When a defect pair of aluminum-site magnesium and an oxygen vacancy in θ-Al2O3 (charge 0, spin 1/2, on the O site with 3 Al at a mean 1.83 Å and the Al site with 6 O at a mean 1.93 Å, about C1 symmetry, nucleus: Al with 3 O at 1.74 to 1.78 Å, with the most spin) is calculated with DD-PBE0 on HSE06 geometries (remark: this charge is never the stable one; the isotropic part lacks core polarization), the isotropic ²⁷Al hyperfine coupling a is 530 MHz and the axial ²⁷Al hyperfine coupling b (A∥ = a + 2b) is 31.3 MHz.
When a defect pair of aluminum-site lithium and aluminum-site zinc in wurtzite AlN (charge 0, spin 3/2, about Cs symmetry, nucleus: Al with 4 N at 1.87 to 1.89 Å, 1.89 Å from the atom with the most spin, mean of 2 alike, the lower in isotropic coupling's size of 2 such) is calculated with r2SCAN on HSE06 geometries (remark: the isotropic part lacks core polarization), the isotropic ²⁷Al hyperfine coupling a is -8.62 MHz and the axial ²⁷Al hyperfine coupling b (A∥ = a + 2b) is 0.29 MHz.